DFT results

Compound & Case & Theory & Bader charge of reacting Ir (TS) [e] & Bader charge of reacting O (TS) [e] & Bader charge of reacting H (TS) [e] \\
\hline
clean (111) surface of Ir & reaction H2O → OH* + H* (dissociative adsorption), 1.02 nm² cell & r2SCAN+rVV10 & 0.24 & -1.00 & 0.22 \\